DFT results

Calculations on RbGe2SiP3 in Pmc21, no. 26 with HSEsol yield a formation energy from the elements of -0.28 eV/atom.
With DFT-r2SCAN, we obtain for ThRuTe (331) in F-43m, no. 216 (remark: may be polar) an E_surf of 0.95 J/m2.
With r2SCAN+rVV10, we obtain for Ag3SbSe2S2 in C2 a ρ of 5.70 g/cm^3, a ΔE vs. competing phases of 42 meV atom⁻¹ and a cohesive energy Ec of 3.12 eV/atom.
Calculations on RaCa7W8O32 in P1, no. 1 with r2SCANh yield a ρ of 6.36 g/cm^3 and a ΔE vs. competing phases of 22 meV atom⁻¹.
Calculations on Li2CaLa2Ta2SiO12 in I41/acd, no. 142 with DFT-r2SCAN yield a total magnetic moment per atom of 0.00 μB per atom.
Calculations on Li2MgBr4 in I4/mmm, no. 139 with DD-r2SCANH with spin-orbit coupling yield a bandgap difference (lowest direct − fundamental, DD-r2SCANH) of 0.07 eV.
Calculations on Zr5In4 in I4/mmm, no. 139 with DFT-r2SCAN yield a compression modulus of 98 GPa.
With r2SCAN+rVV10, we obtain for ZnAlSbTe in I212121 a ρ of 4.94 g/cm^3 and a cohesive energy Ec of 3.03 eV/atom.
Calculations on monoclinic double perovskite La2MgHfO6 with DFT-HSE06 yield a total magnetic moment per atom of 0.00 μB per atom.
Calculations on HgScAlSiO6 in C2, no. 5 with a fit to the RPA's screening (on r2SCAN's bands) yield a range-separation parameter of 1.40 Å⁻¹.
With DFT-r2SCAN, we obtain for the (112) surface of TaW3B4 in Cm an E_surf of 2.69 J/m2.
With DFT-PBEsol, we obtain for CsPt5SnTe2 in Cmmm, no. 65 a ρ of 11.90 g/cm^3, a ΔE vs. competing phases of 57 meV atom⁻¹ and a DOS at the Fermi level of 0.30 per eV per atom.
Calculations on Ra4CuAsS3 (10-16) in P63/mmc, no. 194 with DFT-r2SCAN yield an E_surf of 0.62 J/m2.
With TDDFT on the F centre (PBE0, in an embedded cluster), we obtain for rock-salt magnesium monosulfide in Fm-3m, no. 225 a TDDFT ⟨E_abs⟩ of the F center of 3.24 eV, a position of the lowest-energy component of the F-center band from time-dependent DFT of 3.24 eV and a F-centre absorption band splitting by time-dependent density functional theory of 0.00 eV.
With r2SCAN+rVV10, we obtain for Cs6Ga13Ge13As8 in F-43m, no. 216 a shear elastic modulus of 45 GPa and an E of 105 GPa.
Calculations on Rb2NaLiCa4I12 in C2/m with r2SCAN+rVV10 yield a formation energy from the elements of -1.72 eV/atom.